Calculated properties

formula	symmetry	system	method	result
Ta₃N₂	P6₃/mmc	-	r²SCAN	volume per atom 12.2 Å³ per atom
cadmium orthosilicate	I4/mmm	-	the RPA on two polymorphs (on r2SCAN's orbitals)	RPA energy relative to the other polymorph 245 meV per atom
Y3BiO6	Pm	-	r2SCAN+rVV10	formation energy per atom -3.22 eV atom⁻¹
Ni4AlPSe4	R-3m	-	r2SCAN+rVV10	calculated density 6.17 g/cc; formation energy ΔEcp relative to the most competing phases 131 meV per atom; cohesive energy Ec 4.22 eV atom⁻¹
Mo₁₃Si₉	P1	-	the learned potential PET-MAD, at its own relaxed structure and not DFT's	V0 (MLIP-relaxed structure) 14.52 Å³ per atom; ML-potential energy of formation for structures optimised with the same potential -0.252 eV atom⁻¹; MLIP energy above competing phases (MLIP-relaxed structures) 157 meV per atom
Zn₃SnGe₂Sb₂Te₂	I-4m2	-	r2SCAN+rVV10	net magnetic moment μ 0.00 μB/atom
BaYNiO₄	P2₁/c	-	r2SCAN+U	volume per atom 14.8 Å³ per atom
Zn₂Ti₂O₅	Pm	-	r2SCAN+U	calculated density 4.94 g/cc; formation energy ΔEcp relative to the most competing phases 56 meV per atom; density of states at the Fermi energy 0.05 per eV per atom
ZnNiZrO₅	P-1	-	r2SCAN+U	formation energy per atom -2.08 eV atom⁻¹
ludwigite-type NiCoFeO₂(BO₃)	-	-	a test of r2SCAN+U's magnetic order (no splitting calculated)	HSE06 mean altermagnetic band splitting 0.000 eV
epsilon-diiron nitride	-	(11-21) face	r²SCAN	surface energy γ 1.14 J/m^2
Sn6Ge	P-1	-	r²SCAN	volume per atom 33.4 Å³ per atom